Calculated properties

DFT (r2SCAN) run on Al/RuAl(110), CsCl-type substrate, one adsorbed Al atom per cell, lateral cell area of 101 Å² finished: average adsorbate–substrate Al–Al bond length = 2.83 Å, mean Ru–Al bond distance across the interface between added atoms and substrate = 2.39 Å